- ZnBe$_{31}$O$_{32}$ [I$\bar{4}$m2, no. 119]: HSE06 hybrid DFT calculated band-gap energy 8.54 eV
- Tl$_{3}$TaS$_{2}$ [R3m, no. 160]: r2SCAN+rVV10 total magnetic moment per atom 0.00 μB per atom
- Ir$_{4}$Ga$_{8}$Si [Cmce, no. 64]: r2SCAN meta-GGA bulk modulus K 173 GPa
- TiW3 [Fm-3m]: r2SCAN meta-GGA total magnetic moment per atom 0.00 μB per atom